Formula; System; Method; Remark; Result
sinoite (Si2N2O); Ti_Si, charge -2, spin 1, about C1 symmetry, nucleus: Si with 1 O at 1.64 Å and 3 N at 1.64 to 1.75 Å, 3.31 Å from the atom with the most spin; DD-PBE0 on HSE06 geometries; "this charge is never the stable one; the ground state is unsure; the isotropic part lacks core polarization"; "Fermi-contact hyperfine coupling a for silicon-29 -22.6 MHz; ²⁹Si anisotropic HFCC A_aniso (A∥ = A_iso + 2A_aniso) -0.84 MHz"
surface reaction Si(CH3)(OC(CH3)(CHC(CH3)(O)))(ads) → SiOC(CH3)(CHC(CH3)(O))(ads) + CH3(ads) on Mo(110); -; harmonic transition-state theory on r2SCAN+rVV10//rev-vdW-DF2; the same calculation in rev-vdW-DF2 missed its lab check on barriers; "base-10 logarithm of the forward reaction rate constant in s⁻¹ at 200 °C -1.2; base-10 logarithm of the forward reaction rate constant in s⁻¹ at 300 °C 1.2; base-10 logarithm of the forward reaction rate constant in s⁻¹ at 400 °C 2.9; log10 of the backward rate constant in site⁻¹ s⁻¹ at 300 °C and unit coverages 2.4"